[rev-vdW-DF2] cyclo[CCHCHCHCH] adsorbed on Si-terminated TiSi(210) (axes b < c < a): closest C(ads)–Si(surf) contact = 1.85 Å, closest C(ads)–Ti(surf) contact = 2.28 Å, longest intra-adsorbate C-C bond length = 1.44 Å, d_max(C-H) within the adsorbate = 1.11 Å
[RPBE//rev-vdW-DF2] decomposition of surface-bound cyclo[C(C(C)(CH3))CHCHC(C)CHCH] to adsorbed cyclo[C(C(C)(CH3))CHCC(C)CHCH] and adsorbed H over Ru(10-11): activation energy (Ea) relative to the adsorbed reactant state = 0.80 eV
[PBE0-D3(BJ)/SMD//B3LYP-D4 with no outer waters] aqueous conversion of [Fe(C6H5O7)(H2O)3] (octahedral, sextet, ligand bound by 1 alcohol O and 2 carboxyl O, protonated at carboxyl O) to [Fe(C6H6O7)(OH)(H2O)2] (octahedral, sextet, ligand bound by 1 alcohol OH and 2 carboxyl O, protonated at carboxyl O and coordinated alcohol O), balanced by liquid water; ligand, in any protonation state: citrate (remark: not checked against measurements): change in standard Gibbs free energy at 25 °C = 19.0 kJ/mol
[r2SCAN+rVV10] Si(OEt)4 adsorbed on a free sheet of graphene, intact molecule, surface coverage 0.77 nm^-2: total Bader charge summed over the adsorbate atoms, net of nuclear charge = -0.01 e, adsorption-induced work function change = -0.40 eV
[HSE06 on r2SCAN geometries] non-crystalline In-Ga oxide of metal composition In:Ga = 2:1, Ga atom (bonded to 4 O; to 5 O without the defect; 2.10 Å from the defect) at an O vacancy holding one H (charge +1; as H on metal; the missing O was bonded to 3 In and 1 Ga; nearest metals In at 2.1 Å, Ga at 2.1 Å, In at 2.4 Å, In at 2.6 Å and In at 3.3 Å) (remark: such values missed their lab check; a learned potential made the glass): ⁷¹Ga QCC (C_Q) = 23.1 MHz
[PBEsol on rescaled r2SCAN geometries] Cu (Fm-3m, No. 225), free-standing (111) nanofilm (thickness 1.86 nm), 9 atomic layers thick, top surface covered by an ordered fluorine overlayer at 9 atoms nm⁻², T = 300 K, current ∥ [1-21] (remark: not checked against measurements): width-normalised ballistic conductance for a chemical potential shift of -0.2 eV = 23.8 G₀/nm, width-normalised ballistic conductance for a chemical potential shift of -0.1 eV = 24.0 G₀/nm, width-normalised ballistic conductance for a chemical potential shift of +0.1 eV = 22.7 G₀/nm, width-normalised ballistic conductance for a chemical potential shift of +0.2 eV = 22.4 G₀/nm
[r2SCAN+rVV10//rev-vdW-DF2] the reaction cyclo[CH(O)CH2CH2CHCHCH2CH2CH]* + O* → cyclo[CCH(O)CH2CH2CHCHCH2CH2]* + OH* on Ir(111) (remark: not checked against measurements): ΔEr (each adsorbed species calculated separately) = -0.35 eV
[transition-state theory on r2SCAN+rVV10] a-HfO2 slab with 6.7 surface OH per nm², reaction [C2H3O2]* + HfCp2Cl2 → Cl* + [C2H3O2]Hf(C5H5)2Cl* (HfCp2Cl2 = dichlorobis(cyclopentadienyl)hafnium) at a full inhibitor layer of acetic acid (bound by AcOH + OH* → C2H3O2* + H2O; 6.7 per nm²), cell footprint 1.19 nm², gas pressure set to 10 Pa (remark: not checked against measurements; a higher saddle may lie on the way; an unconfirmed saddle; in the adsorbed product the ligand only bridges to the surface; one patch of a glass that a learned potential made; the product can fall back, so it assumes a further step that takes 1 s; with estimated vibrations): log10 of the net rate per site in s⁻¹ at 150 °C, ignoring competing reactions = -18.7, log10 of the net rate per site in s⁻¹ at 250 °C, ignoring competing reactions = -18.0, log10 of the net rate per site in s⁻¹ at 350 °C, ignoring competing reactions = -17.6
[HSE06 + Boltzmann transport with a constant mean free path] Zr5CdPb3 (P63/mcm), r2SCAN structure (remark: not checked against measurements): Δρ⊥/ρ0 (orbital, averaged over three axes, Bλ = 100 T·nm) = 3.0 %, Δρ⊥/ρ0 (orbital, averaged over three axes, Bλ = 1000 T·nm) = 78 %, orbital magnetoresistance with field parallel to current (average of three axes, B times mean free path = 100 T nm) = 1.7 %, orbital magnetoresistance with field parallel to current (average of three axes, B times mean free path = 1000 T nm) = 27 %
[transition-state theory on r2SCAN+rVV10] clean (110) surface of tungsten, reaction [C3H7O]* + Mo(CO)6 → [C3H7O]Mo(CO)5* + CO at a full inhibitor layer of isopropanol (bound by iPrOH → C3H7O* + ½ H2; 4.0 per nm²), less one molecule per cell,, cell footprint 1.48 nm², gas pressure set to 10 Pa (remark: not checked against measurements; from a constrained structure, not a true saddle; other bonds change too; the top may be a constrained point on the way into the layer; with estimated vibrations): log10(k_rev/s⁻¹) at 250 °C = -23.3
[ωB97M-V//PBE0-D3(BJ)] gas-phase reaction Ti(OMe)4(NHMe2) → Ti(OMe)4 + HNMe2 (remark: not checked against measurements): bond dissociation enthalpy (BDE) at 298 K = 61.8 kJ/mol, reaction Gibbs energy, ΔrG, at T = 298 K and p = 1 bar = 8 kJ/mol, reaction Gibbs energy, ΔrG, at T = 500 K and p = 1 bar = -27 kJ/mol, reaction Gibbs energy, ΔrG, at T = 700 K and p = 1 bar = -61 kJ/mol
[r2SCAN meta-GGA] amorphous In-Zn oxide (In:Zn = 1:2), O atom (bonded to 1 In and 3 Zn; 3.57 Å from the defect) at interstitial H (charge -1; as H on metal; nearest metals Zn at 1.6 Å, Zn at 1.8 Å, Zn at 2.3 Å, Zn at 3.1 Å and In at 3.3 Å) (remark: such values missed their lab check; a learned potential made the glass; usually not the lowest form at this charge; includes a lasting rearrangement of the glass; the sign means little, as η is near 1): NQCC C_Q for ¹⁷O = -2.17 MHz, ηQ = 0.93
[ωB97X-D3(BJ)] gaseous HfCl3(OSiMe3), name: trichloro(trimethylsiloxo)hafnium: vibrational zero-point energy = 3.249 eV
[ωB97M-V//ωB97X-D3(BJ)] gaseous CuMe2, name: dimethylcopper: Cu(3d) character of the attached electron's orbital at the anion's equilibrium geometry = 61 %, Cu(4s) character of the attached electron's orbital at the anion's equilibrium geometry = 25 %, C(2p) character of the attached electron's orbital at the anion's equilibrium geometry = 13 %, RMS orbital radius of the additional electron in the relaxed negative ion = 1.3 Å
[LDA on r2SCAN geometries] C1 Si1 (P63mc, No. 186), double-layer Shockley stacking fault (6,2) on the (0001) basal plane, 4H stacking, Zhdanov indices ordered towards the Si face, ε⊥ = −3%, negative for compression, with work against the corresponding constant stress counted: electron potential-energy step across the fault, towards the cation face = -0.349 eV
[r2SCAN+rVV10] ZrO2 in the polar orthorhombic Pca2_1 phase, coherent (nucleation-free) switching via the tetragonal phase, (001) film, -2% biaxial strain: transition-state volume per cation = 33.04 Å^3, calculated bandgap (at the transition state) = 4.7 eV